gas-phase dissociative electron attachment e⁻ + FeCpH(CO) → FeCpH⁻ + CO
functional: PBE0-D3(BJ)//ωB97X-D3(BJ)
remark: not checked against measurements
thermochemical threshold energy at 0 K: 0.26 eV

the gas-phase dissociative ionization e⁻ + AlHMe → AlH⁺ + CH3 + 2 e⁻
functional: PBE0-D3(BJ)//ωB97X-D3(BJ)
remark: not checked against measurements
thermochemical threshold energy at 0 K: 10.19 eV

process AsFCl(g) + e⁻ → AsF(g) + Cl⁺(g) + 2e⁻
functional: ωB97M-V//ωB97X-D3(BJ)
remark: not checked against measurements
thermochemical threshold energy at 0 K: 16.31 eV

loss of I⁻ from CF2ClI on gas-phase electron attachment to leave neutral CF2Cl
functional: CCSD(T)//ωB97X-D3(BJ)
remark: not checked against measurements
thermochemical threshold energy at 0 K: -0.89 eV

the gas-phase dissociative ionization e⁻ + CoClBr → CoBr⁺ + Cl + 2 e⁻
functional: ωB97M-V//ωB97X-D3(BJ)
remark: not checked against measurements
thermochemical threshold energy at 0 K: 12.74 eV

gas-phase dissociative ionization e⁻ + BMe(NH3) → BMe⁺ + NH3 + 2 e⁻
functional: CCSD(T)//ωB97X-D3(BJ)
remark: not checked against measurements
thermochemical threshold energy at 0 K: 9.14 eV

the gas-phase dissociative electron attachment e⁻ + NH2OH → HONH + H⁻, parent molecule: hydroxylamine
functional: r²SCAN-D4//ωB97X-D3(BJ)
remark: not checked against measurements
thermochemical threshold energy at 0 K: 2.67 eV

gas-phase dissociative electron attachment e⁻ + GaBr3(PMe3) → GaBr3⁻ + PMe3
functional: B2GP-PLYP-D3(BJ)//ωB97X-D3(BJ)
remark: not checked against measurements
thermochemical threshold energy at 0 K: -0.32 eV

e + ZrCl2Br → Br + ZrCl2+ + 2e (dissociative ionization, gas phase)
functional: PBE0-D3(BJ)//ωB97X-D3(BJ)
remark: not checked against measurements
thermochemical threshold energy at 0 K: 11.78 eV

the gas-phase dissociative electron attachment e⁻ + MoO2EtCl → MoO2Cl⁻ + C2H5
functional: ωB97M-V//ωB97X-D3(BJ)
remark: not checked against measurements; a ground state's spin is unsure
thermochemical threshold energy at 0 K: 0.22 eV

dissociative ionization of gaseous TaF(NH2) to TaF⁺ + NH2 + 2e⁻ by electron impact
functional: PBE0-D3(BJ)//ωB97X-D3(BJ)
remark: not checked against measurements; a ground state's spin is unsure
thermochemical threshold energy at 0 K: 11.99 eV

the gas-phase dissociative electron attachment e⁻ + SiH2(PMe3) → SiH(PMe3) + H⁻
functional: ωB97M-V//ωB97X-D3(BJ)
remark: not checked against measurements
thermochemical threshold energy at 0 K: 2.51 eV

gas-phase dissociative electron attachment e⁻ + Mg(NH2)(OiPr) → Mg(OiPr) + NH2⁻
functional: PBE0-D3(BJ)//ωB97X-D3(BJ)
remark: not checked against measurements
thermochemical threshold energy at 0 K: 2.78 eV

gas-phase dissociative electron attachment e⁻ + ZnMe(NHMe) → ZnMe + NHMe⁻
functional: B2GP-PLYP-D3(BJ)//ωB97X-D3(BJ)
remark: not checked against measurements
thermochemical threshold energy at 0 K: 2.88 eV

gas-phase PH3⁺ formation via e⁻ + GaCl(PH3) → GaCl + PH3⁺ + 2e⁻
functional: B2GP-PLYP-D3(BJ)//ωB97X-D3(BJ)
remark: not checked against measurements
thermochemical threshold energy at 0 K: 9.86 eV

gas-phase dissociative electron attachment e⁻ + GaMe(NHtBu) → GaMe + NHtBu⁻
functional: r²SCAN-D4//ωB97X-D3(BJ)
remark: not checked against measurements
thermochemical threshold energy at 0 K: 1.28 eV